CaMg<sub>6</sub>Cu<sub>6</sub> (#191), neutral Mg vacancy defect (14-fold site), vs. pure elements, 39 atoms/cell / PBEsol (remark: doubtful) / energy of formation: 0.40 eV